Compound & System & Functional & Remark & Result \\
\hline
W in place of Ti at the coincidence-lattice heterointerface of C54 TiSi$_2$(001) and Si-terminated 3C-SiC(111) & one solute per 0.59 nm² of interface, 3:7 surface-cell match, rotation angle 10.7°, SiC under 1.6% and 1% in-plane strain, a shortest, c longest & r2SCAN & not checked against measurements; an idealized interface, with no sites tried inside the SiC & E$_{FS}$^seg, bulk TiSi$_2$ substitutional site to TiSi$_2$ fracture surface (negative if bound) 0.19 eV \\
Mn substituting for Si at the coincidence interface of C54 TiSi2(001) with Ru(0001) & one solute atom per 0.79 nm², matched at 1:3 surface cells, rotated by 29.9°, Ru strained by 2% and 1.4%, with a the shortest axis and c the longest & r2SCAN & not checked against measurements; an idealized interface, with no sites tried inside the Ru; the conductor would break within itself first & ΔE$_{seg}$ (substitutional in bulk TiSi$_2$ → Ru fracture surface, negative means binding) -0.80 eV \\
P substituting for Si at the coincidence interface of C54 TiSi2(001) with Ta-terminated WC-type TaN(0001) & one solute atom per 1.38 nm², matched at 7:19 surface cells, rotated by 4.2°, TaN strained by -1.2% and -1.8%, with a the shortest axis and c the longest & r2SCAN & not checked against measurements; an idealized interface, with no sites tried inside the TaN; the host has moments that may be an artifact; the conductor would break within itself first & E$_{FS}$^seg, bulk TiSi$_2$ substitutional site to TiSi$_2$ fracture surface (negative if bound) -0.57 eV \\